Computed values

Crystal & Space group & Case & Theory & Result \\
\hline
IrZn6 & Cmmm & - & r2SCAN meta-GGA & main component Vzz of the EFG tensor at Ir 15.1 ×10²¹ V/m²; asymmetry parameter of the electric field gradient at Ir 0.25; size of the Ir NMR quadrupolar coupling CQ 298 MHz; highest Ir NQR frequency 151 MHz \\
scheelite-type EuMoO4 & - & - & r2SCAN+U & Curie temperature 5.4 K; magnetic ordering temperature in the mean-field approximation 6.7 K; Curie–Weiss temperature 6.7 K; magnon bandwidth 0.75 meV; spin-wave stiffness constant D 2.3 meV Å²; exchange stiffness constant 0.08 pJ/m \\
Ac2CuCoO6 & C2/m & - & r2SCAN+U shifted to the HSE06 gap & direct optical absorption coefficient α at λ = 589 nm 13 per μm; ideal solar cell efficiency η (thickness L = 0.5 μm, direct absorption) 10.9 % \\
Mg2Te3O8 & C2/c & holes & r2SCAN+SOC & thermoelectric power (TEP) at 300 K with doping of 1e+21 per cubic centimetre 101 μV K⁻¹ \\